Computed values

- β-silicon nitride, point defect As_N, charge -1, spin 1/2, on the N site with 3 Si at a mean 1.74 Å, about C1 symmetry, nucleus: Si with 3 N at 1.75 to 1.77 Å, 1 As at 2.25 Å and 1 Si at 2.44 Å, with the most spin: r2SCAN on HSE06 geometries (remark: this charge is never the stable one; the isotropic part lacks core polarization) Fermi-contact hyperfine coupling a for silicon-29 -309 MHz, ²⁹Si dipolar hyperfine coupling T (A∥ = a_iso + 2T) -35.1 MHz